DFT results

compound; case; theory; remark; result
polar o-HfO₂ with 6.25% of the cations replaced by Ce; (111) film at +2% biaxial strain, one quasi-random Hf30Ce2O64 cell, single domain, axis 1 the long one and 3 along the polarization as counted from fluorite; GGA-PBEsol; not checked against measurements; "e33 piezoelectric coefficient -1.38 C m⁻²; e31 piezoelectric coefficient -2.35 C m⁻²; e32 piezoelectric coefficient -1.60 C m⁻²; e15 piezoelectric coefficient -0.38 C m⁻²; e24 piezoelectric coefficient 0.68 C m⁻²"
wurtzite AlN alloyed with La at 33.3% of the cation sites; (0001) film at +3% biaxial strain, one quasi-random Al32La16N48 cell, single domain; r2SCAN meta-GGA; not checked against measurements; "e33 piezoelectric coefficient 1.51 C m⁻²; e31 piezoelectric coefficient -0.60 C m⁻²; e15 piezoelectric coefficient -0.65 C m⁻²; clamped-film piezoelectric coefficient e31,f -1.26 C m⁻²"